Simulation summary

Calculations on Ba2CPNBr2 (Cm) with MS2 yield a formation energy from the elements of -1.4 eV/atom.

With PET-MAD-S 1.6 (machine-learned potential), we obtain for Fr2ZnCdAs2 (P-6m2) (1:1 superlattice) a formation energy from the elements of -0.5 eV/atom.

Calculations on BaPt2Ag2Au (Cccm) with GGA-PBEsol yield a formation energy from the elements of -0.3 eV/atom.

Calculations on HfNb2N (P4/nmm) with PET-OMAD-S (machine-learned potential) yield a formation energy from the elements of -0.9 eV/atom.

With HSE, we obtain for NaCdInS3 (Cm) a formation energy from the elements of -0.9 eV/atom.

With r²SCAN, we obtain for Ta2AsP (Cm) a formation energy from the elements of -0.8 eV/atom.

When Al2Te3 (phase not stated) is measured, the formation enthalpy is -78 kcal/mol (298 K, combustion microbomb calorimetry). Calculations on Al2Te3 (I41md) with r²SCAN yield a formation energy from the elements of -0.5 eV/atom.

Calculations on an atomically thin sheet of PbAt2 with GGA-PBEsol (remark: doubtful: it includes the strain energy of another functional's geometry) yield a formation energy from the elements of -0.6 eV/atom.

With BLYP, we obtain for Zn2Cd2S2SeTe (C2) (1:1 superlattice) (remark: doubtful: it includes the strain energy of another functional's geometry) a formation energy from the elements of -0.6 eV/atom.

Calculations on PtAuNiGa (P4/nmm) (1:1 superlattice) with LDA (remark: doubtful: it includes the strain energy of another functional's geometry) yield a formation energy from the elements of -0.3 eV/atom.

With r2SCAN+SOC, we obtain for Mg2TaPd3 (P4/mmm) (remark: doubtful: it includes the strain energy of another functional's geometry) a formation energy from the elements of -0.5 eV/atom.

With PET-OMAD-S (machine-learned potential), we obtain for CdGeN2 (I-42d) a formation energy from the elements of -0.1 eV/atom.

With LDA, we obtain for TaNbCo6 (P4/mmm) (1 + 1 superlattice) (remark: doubtful: it includes the strain energy of another functional's geometry) a formation energy from the elements of -0.3 eV/atom.

Calculations on Li2GeTe3 (Imm2) with r²SCAN yield a formation energy from the elements of -0.6 eV/atom.

With WC, we obtain for Li2MnBr2Cl2 (Pmm2) (2:2 superlattice) a formation energy from the elements of -1.4 eV/atom.

Calculations on Zr2Rh (I4/mmm) with SOGGA (remark: doubtful: it includes the strain energy of another functional's geometry) yield a formation energy from the elements of -0.5 eV/atom.

Calculations on Cr2Rh (Fd-3m) with TM (remark: doubtful: it includes the strain energy of another functional's geometry) yield a formation energy from the elements of 0.0 eV/atom.

With GGA-PBEsol, we obtain for Ir2NiPtCu6 (Pm) a formation energy from the elements of 0.0 eV/atom.

Calculations on Zr2TeSe (P21/c) (2:2 superlattice) with r2SCAN-L (remark: doubtful: it includes the strain energy of another functional's geometry) yield a formation energy from the elements of -1.1 eV/atom.

With r²SCAN, we obtain for Ta2Zr2In2AlGa (P4mm) (3:3 superlattice) a formation energy from the elements of -0.3 eV/atom.

With HSE, we obtain for Mo6MgCd (P-4m2) (2:2 superlattice) a formation energy from the elements of 0.4 eV/atom.

Calculations on HfVNi2Ge2 (Pmm2) (2:2 superlattice) with GGA-PBEsol yield a formation energy from the elements of -0.5 eV/atom.

With HSE, we obtain for BaSrO4 (C2/m) (1:1 superlattice) a formation energy from the elements of -2.0 eV/atom.

With SevenNet-l3i5 (machine-learned potential), we obtain for CeSeBr (P4/nmm) a formation energy from the elements of -1.8 eV/atom.

With LDA, we obtain for Cu2ScAlO4 (R-3m) (2:2 superlattice) a formation energy from the elements of -2.4 eV/atom.

With MS-B86bl, we obtain for YScN2 (P4/mmm) (1 + 1 superlattice) a formation energy from the elements of -1.7 eV/atom.

Calculations on LaAg2AlPb (I4mm) (1:1 superlattice) with GGA-PBEsol yield a formation energy from the elements of -0.3 eV/atom.

Calculations on WCo4Pt (F-43m) with r²SCAN yield a formation energy from the elements of 0.0 eV/atom.

Calculations on Mo2AsP (Pmm2) (2 + 2 superlattice) with GGA-PBEsol yield a formation energy from the elements of -0.5 eV/atom.

With BEEF-vdW, we obtain for wolframite-type InVO4 a formation energy from the elements of -2.0 eV/atom.

With vdW-DF-cx, we obtain for LaYRh2In4 (C2/m) (2 + 2 superlattice) (remark: doubtful: it includes the strain energy of another functional's geometry) a formation energy from the elements of -0.6 eV/atom.

Calculations on HfZrTi2Se2Te6 (Pm) (1:1 superlattice) with rev-vdW-DF2 yield a formation energy from the elements of -0.9 eV/atom.